Simulation summary

We ran vdW-DF2 on Hf(MeCp)2Me(OMe) adsorbed on W(110), with half a layer of O in threefold hollows (2×1) (coverage 0.59 per nm², intact) (remark: at best metastable, as a reacted form is lower in r2SCAN+rVV10) and found that its shortest bond from adsorbate C to surface W is 2.42 Å.